Simulation summary

At the a mean-field microkinetic model on r²SCAN+rVV10//rev-vdW-DF2 (worse than guessing on published processes) level, thermal (plasma-free) ALD of Ru on Ru(10-11), RuO$_{4}$ + SiH$_{4}$ chemistry (doses: 10 Pa for 2 s then 100 Pa for 10 s, with 5 s purges) (remark: this model missed its lab check; no growth of Ru, with solid Si favoured; that may be false, as this functional puts deposition too far uphill) shows a net Ru deposition per ALD cycle at 200 °C of 0.00 atoms/nm², a net Ru deposition per ALD cycle at 300 °C of 0.00 atoms/nm² and a net Ru deposition per ALD cycle at 400 °C of 0.084 atoms/nm².
At the HSE06 on r²SCAN+rVV10 geometries level, m-phase ZrO$_{2}$ (P21/c) containing lutetium at 6.25% and niobium at 6.25% of all cations (0 GPa, Zr$_{28}$Lu$_{2}$Nb$_{2}$O$_{64}$ quasirandom supercell, single configuration) (remark: not checked against measurements) shows a relative energy (polar Pca2_1 phase = 0) of -56.8 meV per formula unit.
According to rev-vdW-DF2//r²SCAN+rVV10, the removal of one surface atom as GaBr3(g) on GaN(0001) with a mixed termination of 75% Ga–OH and 25% Ga–H$_{2}$O, after Br replaces 5.7 × 10¹⁴ OH per cm² (1.05 nm² surface cell) (remark: not checked against measurements; a rebuilt layer, which a real surface needn't reach; an upper bound; the polar slab has an unscreened field; the starting surface has a lower form) has a ΔE$_{removal}$ at the most favorable site found, with any ligands drawn from the surface of 3.51 eV.
At the PBE0-D3(BJ)//ωB97X-D3(BJ) level, the exchange reaction MoOCl$_{4}$(g) + SiH$_{2}$Cl$_{2}$(g) → MoH(O)Cl$_{3}$(g) + SiHCl$_{3}$(g) (remark: not checked against measurements) shows a heat of reaction ΔH at 298 K of -40.9 kJ/mol.
At the r2SCAN level, diffusion of the interstitial N in bulk θ-CuAl2 (remark: not checked against measurements) shows an energy barrier for migration of 1.77 eV.
According to scalar-relativistic ωB97M-V, the Zr + Pb system (two neutral atoms in free space) (lowest-energy electronic solution found, vs. two non-interacting atoms) (remark: not checked against measurements) has an interaction energy at a separation of 0.8 Å of 741.3 eV, an interaction energy at a separation of 0.9 Å of 456.0 eV and an interaction energy at a separation of 1 Å of 289.4 eV.
At the DD-RSH-CAM level, rhenium on the carbon site (ReC) in zincblende silicon carbide (remark: spin-orbit coupling matters here, and is left out; less sure for a partly filled d or f shell) shows a trap level E$_{t}$ − E$_{v}$ (2+/3+) of 0.35 eV, a trap depth E$_{c}$ − E$_{t}$ (2+/3+) of 2.09 eV, a trap level E$_{t}$ − E$_{v}$ (+/2+) of 0.85 eV, a trap depth E$_{c}$ − E$_{t}$ (+/2+) of 1.59 eV, a trap level E$_{t}$ − E$_{v}$ (0/+) of 1.93 eV and a trap depth E$_{c}$ − E$_{t}$ (0/+) of 0.51 eV.
According to LAK on r²SCAN geometries, a Ga atom (bonded to 4 O; 3.21 Å from the defect) at an O vacancy (charge 0; the missing O was bonded to 2 In and 2 Zn; nearest metals In at 1.7 Å, Zn at 2.1 Å, In at 2.2 Å, Zn at 2.6 Å and Ga at 3.2 Å) in a-InGaZnO (In:Ga:Zn = 3:1:1) (remark: such values missed their lab check; a learned potential made the glass; the sign means little, as η is near 1) has a ⁷¹Ga QCC (C_Q) of 9.5 MHz.